Simulation summary

tetragonal HfSiSe [P4/nmm] | PBE (remark: doubtful: it includes the strain energy of another functional's geometry) | E_form: -0.99 eV atom⁻¹
trigonal V2Hf3Se6Te4 [P3m1] | vdW-DF (remark: doubtful: it includes the strain energy of another functional's geometry) | E_form: -0.85 eV atom⁻¹